We ran DFT (PBEsol) on Cu substituting for Co at the coincidence interface of Si-terminated CoSi2(111) with β-Si3N4(0001) (one solute atom per 0.49 nm², matched at 4:1 surface cells, rotated by 0°, Si3N4 strained by -1.2% and -1.2%) (remark: not checked against measurements; an idealized interface, with no sites tried inside the Si3N4) and found that its segregation energy from a substitutional site in bulk CoSi2 (negative if bound) (most stable site) is -0.45 eV.